Task: estimate the DFT-PBEsol result for Cd2CuZnO4 (P-42m).
Answer: electronic density of states near the Fermi level (within about 0.4 eV) 0.416 states/eV per atom, spin polarization near E_F -24.28 %, Hill shear modulus 16.20 GPa, Young's modulus E in the Hill approximation 45.24 GPa, frequency of the highest optical mode at Γ in the computed cell 521.7 cm-1 and largest local magnetic moment (spin contribution) 0.571 Bohr magnetons

Task: estimate the DFT-r2SCAN result for Ti4PtZn (Cmmm) (on the lattice of Hf4PtZn).
Answer: average nearest-neighbor distance ⟨d_NN⟩ 2.921 Å and mean distance between the titanium site and the 12 closest atoms 3.045 Å

Task: estimate the M06-SX result for B2PSb (R3m) (+2% uniaxial strain along [11-20]).
Answer: calculated smallest valence-to-conduction band gap at the same k-point 1.540 eV

Q: What does DFT-PBEsol give for CaPdAu6 (I4/mmm)?
A: The electronic density of states near the Fermi level (within about 0.2 eV) is 0.258 states/eV per atom, the Hill shear modulus is 35.91 GPa, the Young's modulus E in the Hill approximation is 99.28 GPa, the single-crystal elastic constant C11 is 167.0 GPa, the single-crystal elastic constant C12 is 129.7 GPa and the single-crystal elastic constant C13 is 122.9 GPa.